formula, symmetry, system, method, remark, result, experiment
Al1 B2 Ga2 P5, "R3m, No. 160", -2% uniaxial strain along [0001], SCAN, -, calculated band gap 0.97 eV, -
ordered In₀.₈Ga₀.₂Sb, "I4̄, No. 82", -, r2SCAN+SOC, -, formation energy -0.24 eV atom⁻¹, -
K2SnSeTe, P21/m, +0.75% uniaxial strain along [010], GGA-PBEsol, -, volume per atom 38.1 Å3/atom, -
Ru8 Ta1, "I4/mmm, No. 139", +0.5% uniaxial strain along [001], GFN1-xTB (tight binding), -, volume per atom 14.1 Å3/atom, -
Mo1 Os3, "Pmmn, No. 59", +0.75% biaxial strain in the (100) plane, HSE12s, -, volume per atom 14.2 Å3/atom, -
C2 Ga1 Ni1 V4, "P6̄m2, No. 187", -, SevenNet-0 (machine-learned potential), -, formation energy -0.43 eV atom⁻¹, -
Fe1 Rh2 Zn1, "P4/mmm, No. 123", -, GGA-PBEsol, -, volumetric mass density 10.38 g/cm³; ⟨dNN⟩ 2.561 angstrom; unit-cell parameter a 2.975 angstrom; c-axis length 5.910 angstrom; ⟨d⟩ from the Zn site to its 14 NNs 2.752 angstrom, -
cubic KMnCl₃, -, -, HSE, -, conduction-band effective mass 0.34 mₑ, -
Mn3 Nb1 Zn8, "P3m1, No. 156", at 10 GPa, r²SCAN, -, net magnetization 0.68 μB per atom, -
Li2 Rb2 Te4 Zr1, "C222, No. 21", -, GGA-PBEsol, -, volume per atom 34.6 Å3/atom, -
hexagonal NbB₂, -, -, PBEsol+DMFT, -, largest screened d-shell local moment in the paramagnetic phase 0.081 μB; largest unscreened (instantaneous) d-shell local moment 1.678 μB; quasiparticle mass renormalisation 1.062, -
Co2 Cu3 Fe3, "Pm, No. 6", -, HSE, -, average DOS within approximately ±0.2 eV of the Fermi level 0.331 states/eV per atom; degree of spin polarisation around EF -41.60 %; maximum atom-resolved spin moment 3.220 μB, -
C1 O2, "Pnma, No. 62", at 2 GPa, LDA, -, harmonic mean of the directional hole effective masses 3.481 mₑ, -
C₆H₃I₂NSe₃, "P1̄, No. 2", -, rVV10, -, volume per atom 18.0 Å3/atom, -
Mo2 Re1 S8 W1, -, "2D form, +2% uniaxial strain along a shortest lattice vector", r²SCAN, -, calculated band gap 0.00 eV, -
S, "C2/m, No. 12", -, rev-vdW-DF2, -, harmonic mean of the directional hole effective masses 0.794 mₑ, -
IrGe4, P3121, -4.5% biaxial strain in the (0001) plane, GGA-PBEsol, -, volume per atom 16.3 Å3/atom, -
Mg1 Pt5 Sn1, "P4/mmm, No. 123", -, GGA-PBEsol, -, volume per atom 16.7 Å3/atom, -
fluorite-type SiO₂, -, -, BKS (force field), -, ΔE relative to C2/m 781.0 meV per atom, -
ordered In₀.₈Al₀.₂P₀.₈Sb₀.₂, "Imm2, No. 44", at 2 GPa, MGGAC, doubtful, extinction coefficient at 589 nm 0.104, -
Cr1 Mn2 Se4, "P4̄2m, No. 111", -, rev-vdW-DF2+SOC, doubtful, calculated band gap 0.00 eV, -
Al6 Ca1 Ni2 Pd2, "Amm2, No. 38", -, HISS, -, average DOS within approximately ±0.4 eV of the Fermi level 0.294 states/eV per atom, -
Re3 S4 Ta1 Te4, "Pm, No. 6", -, r2SCAN+D3(BJ), -, ⟨d⟩ from the Re site to its 6 NNs 2.567 angstrom, -
Co1 H6 K1 Zn1, "P312, No. 149", at 20 GPa, PET-OMat-S (machine-learned potential), -, volume per atom 7.4 Å3/atom, -
Ca1 F2, "Fm3̄m, No. 225", -1.5% biaxial strain in the (110) plane, HSE, -, volumetric mass density 3.228 g/cm³; ⟨dNN⟩ 2.338 angstrom; smallest first-neighbour distance of calcium 2.338 angstrom; longest Ca–X distance (X = first-shell neighbor) 2.371 angstrom; perpendicular strain ε⊥ along the (110) normal 1.285 %, unstrained Ca1 F2 (Fm-3m): density 3.18 g/cm³ (natural)
InB3N4, Cm, -, PET-OMat-S (machine-learned potential), -, bulk modulus B 207 GPa, -
hcp Kr, -, at 1.5 GPa, HSE06+D3, -, calculated band gap 8.80 eV, "Kr (solid, Fm-3m) at ambient pressure: band gap 11.61 eV"
Au2 Br6 Te1, "R3̄, No. 148", -, vdW-DF-cx, -, Hill shear modulus 6.04 GPa; isotropic Young's modulus in the Voigt–Reuss–Hill (VRH) scheme 16.89 GPa; elastic constant C11 40.98 GPa; elastic constant C12 33.64 GPa; elastic constant C13 18.91 GPa, -
Al1 Cu6 Ge1, "P4/mmm, No. 123", -, HSE, -, bulk modulus B 126 GPa, -
Co3 Fe3 Pd4, "P3m1, No. 156", -, MACE-MPA-0 (machine-learned potential), -, elastic constant C44 35.62 GPa; Poisson's ratio from the Hill-averaged bulk and shear moduli 0.359; isotropic aggregate VP 4.741 km/s; aggregate shear-wave velocity VS 2.224 km/s; θD from elastic constants 314.2 K, -
ordered Ba₁.₅Sr₀.₅NiSbO₆, "P4̄m2, No. 115", -, r²SCAN, -, volume per atom 12.7 Å3/atom, -
Co5 Mn1 Sb1, "P4/mmm, No. 123", -, LDA, -, volume per atom 11.7 Å3/atom, -